Ag3Sb (space group Pmmn) (+1.5% biaxial strain parallel to (010)) was studied in DFT (PBEsol), where its density of states N(E) averaged over approximately EF ± 0.2 eV equals 0.228 states/eV per atom, its strain energy per atom equals 3.264 meV per atom and its direction-averaged in-plane stress σip (positive for tension) equals 1.888 GPa.
ScPd5Al4 (space group P4/mmm) was studied in r2SCAN meta-GGA, where its density of states N(E) averaged over approximately EF ± 0.2 eV equals 0.396 states/eV per atom.
Hf2OS (space group P63/mmc) was studied in HISS, where its density of states N(E) averaged over approximately EF ± 0.2 eV equals 0.246 states/eV per atom.
Within HSE06 hybrid DFT, In (space group I4/mmm) (-1.5% biaxial strain parallel to (100)) is found to have a density of states N(E) averaged over approximately EF ± 0.2 eV of 0.371 states/eV per atom and an avg. Fermi velocity vF of 17.73 10⁵ m/s.